Hf2Si (space group I4/mcm), (100) surface, ending in Hf over Si by r2SCAN → displacement of surface hafnium atoms away from the middle of the slab -0.15 Å
Sr3In2Ge (space group Cmcm), (010) surface, ending in Sr over 2 Sr by r2SCAN → displacement of surface strontium atoms away from the middle of the slab -0.02 Å
witherite (BaCO₃), (001) surface, outermost layer Ba, subsurface O by r2SCAN → displacement of surface barium atoms away from the middle of the slab -0.21 Å
orthorhombic BaCuScS₃(130) surface (space group No. 63), outermost layer Cu, subsurface Ba by r2SCAN → displacement of surface copper atoms away from the middle of the slab -0.45 Å
tetragonal rutile SnO₂(110) surface, outermost layer O, subsurface Sn₂O₂ by r2SCAN → displacement of surface oxygen atoms away from the middle of the slab 0.06 Å
tetragonal Mg₄MnTe₄Se(110) surface (space group No. 82), outermost layer half a plane of Mn, subsurface Te by r²SCAN+rVV10 → displacement of surface manganese atoms away from the middle of the slab -2.60 Å
Ir3Sn7 (space group Im-3m), (100) surface, ending in half a plane of Sn over IrSn4 by r2SCAN → displacement of surface tin atoms away from the middle of the slab 0.19 Å
chalcopyrite AgGaTe₂(110) surface, outermost layer Te, subsurface AgGa by r²SCAN+rVV10 → displacement of surface tellurium atoms away from the middle of the slab 0.48 Å
tetragonal Y₂AgAu₃Al₄(001) surface (space group No. 115), outermost layer half a plane of AgAu, subsurface Al by r2SCAN → displacement of surface silver atoms away from the middle of the slab -0.34 Å, displacement of surface gold atoms away from the middle of the slab -0.55 Å
tetragonal Fe₅Al₂Si(100) surface (space group No. 139), outermost layer Fe₅Al₂Si, subsurface Fe₅Al₂Si by r2SCAN → displacement of surface silicon atoms away from the middle of the slab -0.10 Å, displacement of surface aluminum atoms away from the middle of the slab 0.02 Å
Zn2SiO5 (space group Imm2), (010) surface, ending in 2 O over 2 Zn by r2SCAN → displacement of surface oxygen atoms away from the middle of the slab 0.00 Å
shandite-type Pd₃Tl₂S₂(101̄1) surface, outermost layer half a plane of PdTl, subsurface S by r2SCAN → displacement of surface thallium atoms away from the middle of the slab -0.10 Å, displacement of surface palladium atoms away from the middle of the slab -0.27 Å
BaCuTe2O7 (space group Ama2), (010) surface, ending in Ba over 2 O by r2SCAN → displacement of surface barium atoms away from the middle of the slab -0.46 Å
ScMoF6 (space group Fm-3m), (100) surface, ending in half a plane of F over ScMoF4 and 2 F by r²SCAN+U → displacement of surface fluorine atoms away from the middle of the slab -0.01 Å
monoclinic Sr₂VN₃(021) surface (space group No. 15), outermost layer Sr, subsurface N, Sr (out of SrN), N (out of SrN), V, N and SrN by r2SCAN → displacement of surface strontium atoms away from the middle of the slab -0.09 Å
tetragonal MoSi(100) surface (space group No. 129), outermost layer MoSi, subsurface MoSi by r2SCAN → displacement of surface molybdenum atoms away from the middle of the slab -0.14 Å, displacement of surface silicon atoms away from the middle of the slab -0.04 Å
orthorhombic BaPdSb₂(010) surface (space group No. 63), outermost layer Sb, subsurface Ba by r²SCAN+rVV10 → displacement of surface antimony atoms away from the middle of the slab -0.12 Å
rhombohedral TlYTe₂(011̄2) surface (space group No. 166), outermost layer Te, subsurface TlY by r²SCAN+rVV10 → displacement of surface tellurium atoms away from the middle of the slab 0.00 Å
tetragonal Sc₂IrO₆(001) surface (space group No. 136), outermost layer Sc, subsurface 2 O by r2SCAN → displacement of surface scandium atoms away from the middle of the slab -0.21 Å
monoclinic Ca₂Pd₂Ga(001) surface (space group No. 15), outermost layer half a plane of Ga, subsurface Ca by r2SCAN → displacement of surface gallium atoms away from the middle of the slab -0.21 Å
FeB-type TiB(001) surface, outermost layer B, subsurface Ti by r2SCAN → displacement of surface boron atoms away from the middle of the slab -0.32 Å
orthorhombic Li₃PO₄(310) surface (space group No. 62), outermost layer 2 Li (out of Li₆P₂O₄), subsurface O, O, Li₄P₂O₄ (out of Li₆P₂O₄) and O by r2SCAN → displacement of surface lithium atoms away from the middle of the slab -0.11 Å
monoclinic Bi₂Te₂O₇(001) surface (space group No. 12), outermost layer half a plane of O, subsurface Te by r2SCAN → displacement of surface oxygen atoms away from the middle of the slab -0.75 Å
LiBH4·H2O (space group P21/c), (001) surface, ending in O over H by r²SCAN+rVV10 → displacement of surface oxygen atoms away from the middle of the slab 0.03 Å